At the r2SCAN meta-GGA level, interstitial fluorine in amorphous InGaZnO₄ quenched at 270 K/ps (charge -1, as a fluoride ion, with F bonded to Zn at 2.09 Å, In at 2.17 Å, In at 2.23 Å) (remark: a learned potential made the glass) shows a harmonic frequency of the defect's highest localized mode with the host clamped of 418 cm-1 and a net charge on that F (Bader partitioning) of -0.81 e.